DFT results

| Formula | Case | Functional | Remark | Result |
|---|---|---|---|---|
| bare C54-phase TiSi₂(001) | S atom (bonded to 2 Si and Ti of the surface) of reacted SOCl2 (split into S (on Si and Ti), O (on Si and Ti) and 2 × Cl (on Ti)), adsorbate coverage of 0.64 per nm² | PBEsol ΔSCF on r2SCAN+rVV10 geometries | its lab check passed, but had no case like this; the thin slab distorts; the surface is metastable, as it has a lower form; other products may be lower | S 2p3/2 core-level binding energy relative to EF (calibrated against one experimental peak) 162.23 eV |
| Al2SiO5 on GaN(0001) | added S atom (bonded to 3 Ga at 2.23 to 2.26 Å; 0.6 Å into the GaN from the interface at the N face (000-1) of GaN) at an N dangling bond (backed by three Ga) with S in place of the N (charge +1; spin moment 1 μB; 0.6 Å into the GaN from the interface at the N face (000-1) of GaN) in a stack | HSE06 ΔSCF | atoms' shifts narrowly missed their lab check; one small model of the interface; the mean of any spin-split line; its carriers may lie in a trap of the stack's own | S 2p3/2 BE referenced to the GaN VBM (calibrated to a single experimental peak) 160.45 eV |
| pristine GaN (101̄0) facet | S atom (bonded to H and C, and to Ga of the surface) of intact adsorbed EtSH, adsorbate coverage of 1.01 per nm² | r2SCAN ΔSCF on r2SCAN+rVV10 geometries | its lab check passed, but had no case like this; at best metastable, as a reacted form is lower | EB(S 2p3/2) (adsorbate-free surface E_vac = 0, calibrated to one experimental line) 169.43 eV |